DFT results

Ca2AgTaO6 in P21/m was studied in r2SCAN, where its net magnetic moment equals 0.00 μB per atom.

Within r2SCAN, LiHf2Al3 in R-3m (remark: the magnetic order is undecided) is found to have a net magnetic moment of 0.00 μB per atom.

Within r2SCAN+rVV10, the (0001) face of Na$_3$MoCl$_6$ in P$\bar{3}$1c (slab: large) is found to have an adsorption energy of CO by the try's functional of -0.22 eV.

Ca$_3$AlN$_3$ in P6$_3$/m was studied in r2SCAN, where its bulk modulus equals 85 GPa.

The (001) surface of Bi23TcTe24Se24 in Cm was studied in r2SCAN, where its surface energy equals 0.22 J/m².

Within r2SCAN, against HSE06's band edges, the $\mathrm{Pt_{Cu}}$ defect in wurtzite-stannite Cu$_2$HgSiS$_4$ is found to have a defect's donor level, below the conduction-band bottom of 1.03 eV, a defect's acceptor level, above the valence-band top of 0.82 eV and a defect's deepest level, from the nearer band edge of 0.81 eV.

Within HSE06, GaGeO3 in P-31m is found to have a complexity factor of the electrons in HSE06 of 1, an electron mass in HSE06, in the lightest direction of 0.24 mₑ, an electron mass in HSE06, in the heaviest direction of 0.34 mₑ, an assured complexity factor of the electrons in HSE06 of 1, an assured density-of-states mass of the electrons in HSE06 of 0.30 mₑ and a least vertical distance from the electrons' band to the next, near its edge, in HSE06, up to 5 eV of 3.19 eV.

The (100) face of Mn$_6$Fe$_7$ in P$\bar{1}$ was studied in r2SCAN, where its work function equals 4.03 eV.

PbHo2Te4 in P2/m was studied in HSE06 (remark: 4f levels left out), where its computed least direct gap equals 1.77 eV and its computed band gap with spin-orbit coupling equals 1.32 eV.

ZrCo$_2$Si$_2$ in I4/mmm was studied in r2SCAN, where its volume equals 13.3 Å³ per atom.

Within the study of adsorption in HSE06+D4 (starting from r2SCAN's structures), the (001) surface of Ti5N4 in I4/m is found to have an adsorption energy of H by HSE06+D4 of -0.80 eV.

Within r2SCAN, TiNiP$_2$ in Pnma is found to have a density of 5.29 g/cm³, an energy above competing phases of 60 meV/atom, a cohesive energy of 4.89 eV/atom and a states at Fermi level of 0.42 per eV per atom.

Within r2SCAN, Bi$_2$InNbO$_7$ in Imma is found to have a formation energy of -1.92 eV per atom.

Zn$_8$PdSc$_{15}$O$_{32}$ in C2/m was studied in HSE06 (remark: the magnetic order is undecided), where its largest atomic moment equals 0.55 μB and its magnetisation equals 0.02 T.

The neutral $\mathrm{V_{O}}$ defect in CaNbO$_3$ in Pnma (O-rich limit) was studied in r2SCAN, where its formation energy equals 5.93 eV.

Within r2SCAN+U, Pb5ZrTi4O15 in Cmm2 is found to have a density of 7.74 g/cm³ and an energy above competing phases of 10 meV/atom.

Bi$_{24}$InGa$_7$O$_{48}$ in Cm was studied in r2SCANh (remark: with spin-orbit coupling), where its energy above competing phases equals 92 meV/atom.

Sr$_{26}$CaO$_{27}$ in Fm$\bar{3}$m was studied in r2SCAN0, where its volume equals 16.8 Å³ per atom.

The (10$\bar{1}$0) face of Ba$_3$OsN$_3$ in P6$_3$/m was studied in r2SCAN, where its surface energy equals 0.60 J/m².

The $\mathrm{Mg_{P}}$ defect in β-CdP$_2$ in P4$_3$2$_1$2 was studied in the study of a defect (r2SCAN, against HSE06's band edges), where its defect's formation energy in mid-gap, under the growth that favours it equals 2.68 eV and its defect's formation energy in mid-gap on its cheapest site, under the growth that favours it equals 2.68 eV.

The (001) face of Ho$_4$Ni$_3$Zn in Pmm2 was studied in RPBE, where its adsorption energy of N by RPBE equals -1.20 eV.

Within r2SCAN, La$_2$Zr$_2$N$_3$ in C2/m is found to have a shear modulus of 75 GPa and a Young's modulus of 188 GPa.

Within r2SCAN, the (011) face of La$_2$(SeO$_3$)$_3$ in Pnma is found to have an ionization potential of 6.98 eV.

Ca$_3$PdP$_2$ in Pnma was studied in r2SCAN, where its density equals 3.53 g/cm³, its energy above competing phases equals 11 meV/atom and its cohesive energy equals 4.06 eV/atom.

Pb15Tm8ZnSb8O48 in P1 was studied in r2SCANh, where its volume equals 13.9 Å³ per atom.

Within PBEsol, ScS in P6$_3$/mmc is found to have a shear modulus of 66 GPa and a Young's modulus of 165 GPa.

Within r2SCAN, Bi$_2$S$_6$O$_{21}$ in P$\bar{1}$ is found to have a volume of 13.5 Å³ per atom.

α-Ga$_2$O$_3$ was studied in DD-RSH-CAM with spin-orbit coupling, where its computed excess of the least direct gap over the band gap by DD-RSH-CAM equals 0.21 eV.

Zr$_2$C in R$\bar{3}$m was studied in r2SCAN, where its mean surface energy of the equilibrium shape equals 1.87 J/m², its flatness of the equilibrium shape equals 1.32, its elongation of the equilibrium shape equals 1 and its formation energy of a 5 nm particle equals -0.443 eV per atom.

Within r2SCAN, In31VN32 in Pm-3m (remark: the magnetic order is undecided) is found to have a largest atomic moment of 1.65 μB, a magnetisation of 0.03 T, a size of the spin polarisation at Fermi level of 79 % and a lead of parallel spins over the best other order of 0.0 meV per magnetic atom.

Within r2SCAN, YSc2Si4 in Cmcm is found to have a net magnetic moment of 0.00 μB per atom.

MnFeNb$_4$O$_{12}$ in P2$_1$2$_1$2 was studied in r2SCAN+U, where its density equals 5.32 g/cm³ and its energy above competing phases equals 1 meV/atom.